DFT results

RPBE gives Al diffusion in bulk fcc Cu (remark: the same calculation in r2SCAN missed its lab check) a relative stability of substitutional Al (energy above the lowest-energy Al state there) of 0.00 eV and an energy of the Al_Cu–V_Cu pair relative to the most stable Al state there of 0.98 eV.